- GaAlAs2 (P-4m2) with C on 12.5% of the Ga sites (1.4×10²¹ cm⁻³), ordered alloy, periodic array of neutral dopants, at the undoped r2SCAN lattice, no spin-orbit coupling: HSE06 on r2SCAN geometries (remark: not checked against measurements; its carriers are neither clearly free nor bound) change in VBM energy due to doping, with the host atom cores as reference -0.012 eV, band-unfolding weight of the VBM state 93 %, atom-projected weight of C at the valence band edge EV 1.1 %
- InAlP2 (P-4m2) with Mg on 12.5% of the In sites (1.4×10²¹ cm⁻³), ordered alloy, periodic array of neutral dopants, at the undoped r2SCAN lattice, no spin-orbit coupling: TASK on r2SCAN geometries (remark: not checked against measurements) change in VBM energy due to doping, with the host atom cores as reference 0.059 eV, band-unfolding weight of the VBM state 97 %, atom-projected weight of Mg at the valence band edge EV 0.6 %, change in CBM energy due to doping, with the host atom cores as reference 0.113 eV, retained spectral weight at the conduction band minimum (CBM) 99 %, Mg character of the CBM 0.8 %
- MgZnO2 in space group Pmc2₁ doped to 2.6×10²¹ cm⁻³ with Sn on the Mg sublattice (12.5% of sites), ordered alloy, neutral dopants in a periodic supercell, undoped r2SCAN lattice parameters, without SOC: HSE06 on r2SCAN geometries (remark: not checked against measurements; the host is distorted throughout the cell) change in VBM energy due to doping, with the host atom cores as reference -0.077 eV, band-unfolding weight of the VBM state 82 %, atom-projected weight of Sn at the valence band edge EV 0.1 %
- InN (space group P6_3mc) doped with 8.9×10²⁰ cm⁻³ of Si replacing 2.78% of the In atoms, regularly spaced neutral dopants, constrained to the pristine r2SCAN cell, no SO coupling: HSE06 on r2SCAN geometries (remark: not checked against measurements) change in VBM energy due to doping, with the host atom cores as reference -0.034 eV, band-unfolding weight of the VBM state 90 %, atom-projected weight of Si at the valence band edge EV 0.1 %, change in CBM energy due to doping, with the host atom cores as reference -0.113 eV, retained spectral weight at the conduction band minimum (CBM) 98 %, Si character of the CBM 0.9 %
- 3C-SiC (F-43m) with V on 6.25% of the Si sites (3.0×10²¹ cm⁻³), periodic array of neutral dopants, at the undoped r2SCAN lattice, site symmetry -42m, no spin-orbit coupling: r2SCAN meta-GGA (remark: not checked against measurements; another form is close in energy, and other methods may prefer it) change in VBM energy due to doping, with the host atom cores as reference -0.229 eV, band-unfolding weight of the VBM state 87 %, atom-projected weight of V at the valence band edge EV 4.6 %, VB edge exchange splitting (minority spin minus majority spin) 0.015 eV, change in CBM energy due to doping, with the host atom cores as reference 0.010 eV, retained spectral weight at the conduction band minimum (CBM) 81 %
- C-doped BAs (F-43m, 5.7×10²⁰ cm⁻³, 1.56% of As sites substituted), regularly spaced neutral dopants, constrained to the pristine r2SCAN cell, no SO coupling: HSE06 on r2SCAN geometries (remark: not checked against measurements) change in VBM energy due to doping, with the host atom cores as reference 0.068 eV, band-unfolding weight of the VBM state 98 %, atom-projected weight of C at the valence band edge EV 1.0 %, change in CBM energy due to doping, with the host atom cores as reference 0.039 eV, retained spectral weight at the conduction band minimum (CBM) 99 %, C character of the CBM 0.1 %
- rutile GeO2 (P42/mnm) with H on 2.08% of the O sites (1.5×10²¹ cm⁻³), periodic array of neutral dopants, at the undoped r2SCAN lattice, no spin-orbit coupling: LAK on r2SCAN geometries (remark: not checked against measurements) change in VBM energy due to doping, with the host atom cores as reference -0.067 eV, band-unfolding weight of the VBM state 95 %, atom-projected weight of H at the valence band edge EV 0.0 %, change in CBM energy due to doping, with the host atom cores as reference 0.205 eV, retained spectral weight at the conduction band minimum (CBM) 95 %, H character of the CBM 1.4 %
- SiGe (F-43m) with O on 1.56% of the Ge sites (3.7×10²⁰ cm⁻³), ordered alloy, periodic array of neutral dopants, at the undoped r2SCAN lattice, site symmetry mm2, no spin-orbit coupling: r2SCAN meta-GGA (remark: not checked against measurements) change in VBM energy due to doping, with the host atom cores as reference -0.055 eV, band-unfolding weight of the VBM state 86 %, atom-projected weight of O at the valence band edge EV 0.4 %, change in CBM energy due to doping, with the host atom cores as reference -0.029 eV, retained spectral weight at the conduction band minimum (CBM) 85 %, O character of the CBM 1.8 %
- MgZnO2 in space group Pmc2₁ doped to 1.3×10²¹ cm⁻³ with Al on the Mg sublattice (6.25% of sites), ordered alloy, neutral dopants in a periodic supercell, undoped r2SCAN lattice parameters, without SOC: LAK on r2SCAN geometries (remark: not checked against measurements) change in VBM energy due to doping, with the host atom cores as reference -0.050 eV, band-unfolding weight of the VBM state 94 %, atom-projected weight of Al at the valence band edge EV 0.1 %, change in CBM energy due to doping, with the host atom cores as reference -0.090 eV, retained spectral weight at the conduction band minimum (CBM) 99 %, Al character of the CBM 1.3 %
- AlAs (F-43m) with Sn on 6.25% of the Al sites (1.4×10²¹ cm⁻³), periodic array of neutral dopants, at the undoped r2SCAN lattice, no spin-orbit coupling: TASK on r2SCAN geometries (remark: not checked against measurements; its carriers are neither clearly free nor bound) change in VBM energy due to doping, with the host atom cores as reference -0.033 eV, band-unfolding weight of the VBM state 98 %, atom-projected weight of Sn at the valence band edge EV 2.3 %, VB edge exchange splitting (minority spin minus majority spin) 0.031 eV, change in CBM energy due to doping, with the host atom cores as reference -0.081 eV, retained spectral weight at the conduction band minimum (CBM) 99 %
- Ti-doped 2H-MoTe2 (P63/mmc) with 4.17% of Mo sites substituted (5.4×10²⁰ cm⁻³), layered bulk, q = 0 dopants in a periodic supercell, cell fixed at the host r2SCAN+rVV10 lattice, dopant site mm2, spin-orbit coupling not included: TASK on r2SCAN+rVV10 geometries (remark: not checked against measurements; another form is close in energy, and other methods may prefer it) change in VBM energy due to doping, with the host atom cores as reference 0.111 eV, band-unfolding weight of the VBM state 67 %, atom-projected weight of Ti at the valence band edge EV 4.8 %, VB edge exchange splitting (minority spin minus majority spin) 0.224 eV, change in CBM energy due to doping, with the host atom cores as reference 0.029 eV, retained spectral weight at the conduction band minimum (CBM) 93 %
- ZnSe (F-43m) with In on 6.25% of the Zn sites (1.4×10²¹ cm⁻³), periodic array of neutral dopants, at the undoped r2SCAN lattice, no spin-orbit coupling: HSE06 on r2SCAN geometries (remark: not checked against measurements; its carriers are neither clearly free nor bound) change in VBM energy due to doping, with the host atom cores as reference 0.003 eV, band-unfolding weight of the VBM state 97 %, atom-projected weight of In at the valence band edge EV 0.8 %
- Br-doped 2H-WSe2 (P63/mmc) with 1.56% of Se sites substituted (5.0×10²⁰ cm⁻³), layered bulk, neutral dopants in a periodic supercell, undoped r2SCAN+rVV10 lattice parameters, without SOC: LAK on r2SCAN+rVV10 geometries (remark: not checked against measurements) change in VBM energy due to doping, with the host atom cores as reference -0.024 eV, band-unfolding weight of the VBM state 99 %, atom-projected weight of Br at the valence band edge EV 0.1 %, VB edge exchange splitting (minority spin minus majority spin) 0.016 eV, change in CBM energy due to doping, with the host atom cores as reference -0.068 eV, retained spectral weight at the conduction band minimum (CBM) 88 %
- Ia-3 phase of In2O3 in which bromine substitutes for 4.17% of the oxygen atoms (1.9×10²¹ dopants per cm³), regularly spaced neutral dopants, constrained to the pristine r2SCAN cell, no SO coupling: HSE06 on r2SCAN geometries (remark: not checked against measurements) change in VBM energy due to doping, with the host atom cores as reference -0.048 eV, band-unfolding weight of the VBM state 91 %, atom-projected weight of Br at the valence band edge EV 3.9 %, change in CBM energy due to doping, with the host atom cores as reference -0.190 eV, retained spectral weight at the conduction band minimum (CBM) 96 %, Br character of the CBM 1.9 %
- Si3Ge (P-4m2) with Te on 1.56% of the Ge sites (1.9×10²⁰ cm⁻³), ordered alloy, periodic array of neutral dopants, at the undoped r2SCAN lattice, no spin-orbit coupling: TASK on r2SCAN geometries (remark: not checked against measurements; its carriers are neither clearly free nor bound) change in VBM energy due to doping, with the host atom cores as reference -0.019 eV, band-unfolding weight of the VBM state 98 %, atom-projected weight of Te at the valence band edge EV 0.4 %
- Te-doped InSb (F-43m, 4.5×10²⁰ cm⁻³, 3.12% of Sb sites substituted), ordered neutral dopants, r2SCAN+rVV10 lattice parameters of the pristine host, spin-orbit coupling neglected: r2SCAN meta-GGA (remark: not checked against measurements) change in VBM energy due to doping, with the host atom cores as reference -0.060 eV, band-unfolding weight of the VBM state 99 %, atom-projected weight of Te at the valence band edge EV 1.6 %, change in CBM energy due to doping, with the host atom cores as reference -0.065 eV, retained spectral weight at the conduction band minimum (CBM) 99 %, Te character of the CBM 1.2 %